CuSbTe (Pnma), (100) surface, 12.8 Å film | LDA | ionization potential: 4.3 eV
GaAl2As3 (P3m1), (11-20) surface, 4.0 Å film | PBEsol | ionization potential: 5.5 eV
SnZnS2 (Cm, monoclinic), nanosheet, 2 layers thick | HSE06+D3 (remark: doubtful) | ionization potential: 6.3 eV
CeO2 (ceric oxide), (111)-cut slab, ≈9-Å-thick layer | HSE06 | ionization potential: 7.2 eV
Ba4SiCl4(001) surface (C2/m, monoclinic), film thickness 9.7 Å | HSE06 | ionization potential: 2.9 eV
ordered Ba0.5Ca1.5Ge(110) surface (Pmc21, orthorhombic), film thickness 8.6 Å | rev-vdW-DF2 | ionization potential: 2.6 eV
matlockite-type gadolinium oxide chloride(100) surface, film thickness 3.9 Å | HSE06 | ionization potential: 7.9 eV
Rb2HOCl(010) surface (P21/m, monoclinic), film thickness 8.8 Å | r2SCAN | ionization potential: 4.9 eV
cupric molybdate-III(100) surface (P-1, triclinic), film thickness 4.6 Å | PBEsol (remark: not the ground state) | ionization potential: 5.1 eV
CaBi2F8(100) surface (I4/mmm, tetragonal), film thickness 8.4 Å | WC | ionization potential: 8.2 eV
NaSr3Sb2H (Immm), (100) surface, 4.7 Å film | PBEsol | ionization potential: 2.6 eV
RbGaSbH(11-20) surface (P3m1, trigonal), film thickness 8.7 Å | HISS | ionization potential: 4.6 eV
YFeF6(100) surface (C2/m, monoclinic), film thickness 13.1 Å | HSE06 | ionization potential: 10.7 eV
Cd3S2Se(010) surface (Cc, monoclinic), film thickness 10.9 Å | HSEsol | ionization potential: 6.4 eV
KCaBrI2(010) surface (P21/m, monoclinic), film thickness 9.1 Å | PBEsol | ionization potential: 6.1 eV
Bi2Se3 (dibismuth triselenide) (R-3c, rhombohedral), (0001)-oriented surface, film thickness 6.5 Å | LDA | ionization potential: 5.2 eV